Computed values

formula	symmetry	method	calculated direct gap Eg,dir [eV]	Voigt–Reuss–Hill shear modulus [GPa]	E_Hill [GPa]	elastic modulus C11 [GPa]	elastic modulus C12 [GPa]	elastic modulus C13 [GPa]
Al₂B₂P₃As	P3m1, no. 156	DFT-HSE06	0.995	69.64	172.0	202.6	47.42	44.91